Simulation summary

formula & space group & system & theory & remark & result & experiment \\
\hline
CsCl-type RbI & Pm-3m & (110) surface, 18.5 Å film & PBE+D4 & doubtful: it includes the strain energy of another functional's geometry & γ_surf 0.18 J/m² & - \\
orthorhombic MoReS4 & Pmma & - & rev-vdW-DF2 & - & volume per atom 17.6 Å3/atom & - \\
rhombohedral ordered AuZn0.75Cd0.25 & R-3m & - & AM05 & - & density of states N(E) averaged over approximately E_F ± 0.4 eV 0.284 states/eV per atom; maximum zone-centre vibrational frequency of the computational cell 224.9 cm-1; alloy formation enthalpy from the R-3m parent compounds AuCd and AuZn 22.47 meV/atom & - \\
orthorhombic Pb3ZrTi2O9 & Pmm2 & chlorine at the oxygen position (ClO) (site 3 of 6), site fraction 1/18 & PBEsol & doubtful & total magnetic moment per cell 0.004 μB; largest on-site spin moment 0.001 μB & - \\
monoclinic HfZr2TiS4O4 & C2 & - & PBEsol & - & heat of formation -2.22 eV atom⁻¹ & - \\
A-type lanthanum oxide & - & - & r2SCAN & - & calculated widest gap in the density of states around E_F 4.226 eV; calculated HOMO-LUMO energy gap ΔE_HL 4.226 eV & band gap 6.0 eV \\
tetragonal PbGeTi2O6 & I4mm & - & HSE06 & doubtful: it includes the strain energy of another functional's geometry & alloy formation enthalpy from the P4mm parent compounds PbTiO3 and GeTiO3 -23.25 meV/atom & - \\
trigonal ordered Ga0.5Al0.5P & P3m1 & (11-20) surface, 3.8 Å thin film & TPSS & - & VBM depth below vacuum 5.92 eV & - \\